Calculated properties

Ca3Au2Sn3 [Cmcm, No. 63]
functional: r2SCAN
formation energy: -0.77 eV per atom

KLi2BiCl6 [R-3, No. 148]
functional: r2SCAN+rVV10
highest NQR line (Cl): 7.62 MHz

La2TeS [R-3m]
functional: r2SCAN+rVV10
remark: metallic, and in good metals electrons carry most of the heat
electronic thermal conductivity by Wiedemann Franz at 300 K (PBEsol): 20 W/(m K)
bulk over shear modulus: 1.99
longitudinal sound speed: 4.37 km/s
transverse sound speed: 2.40 km/s
mean sound speed: 2.68 km/s
Debye temperature: 258 K
minimum lattice thermal conductivity: 0.54 W/(m K)

NiPdZn2 [Fm-3m, No. 225]
functional: r2SCAN
colour CIELAB (L*): 79
colour CIELAB (a*): -7
colour CIELAB (b*): -1
colour CIELAB (C*): 7

Ti3Al3C5 [P6_3/mmc, No. 194]
functional: r2SCAN
elastic constant (C11): 447 GPa
elastic constant (C12): 147 GPa
elastic constant (C13): 92.6 GPa
elastic constant (C33): 375 GPa
elastic constant (C44): 176 GPa

FeRh5 [Cmmm, No. 65]
functional: r2SCAN
largest spin moment within a sphere: 3.32 μB

LiMn2O4 [C2/m]
functional: r2SCAN+U
nearest neighbours (Mn–O): 1.90 Å
nearest neighbours (Li–O): 1.97 Å

Au7Ga2 [P-62m, No. 189]
functional: r2SCAN
nearest neighbours (Au–Ga): 2.65 Å
nearest neighbours (Au–Au): 2.84 Å

Sb3TeAt7 [P3m1, No. 156]
functional: r2SCAN+rVV10
nearest neighbours (Sb–Te): 2.97 Å
nearest neighbours (Sb–At): 3.12 Å

CaPd6Sn6 [Immm, No. 71], 119Sn Mössbauer parameters
functional: r2SCAN
mean isomer shift against CaSnO3 or SnO2: 1.91 mm/s

Ca2LaInO [P4/mmm, No. 123]
functional: r2SCAN
bulk modulus: 60 GPa

BP [R-3m, No. 166]
functional: HSE06
computed band gap: 1.48 eV
experiment: BP (phase not stated): band gap = 2.1 eV (indirect, approximate)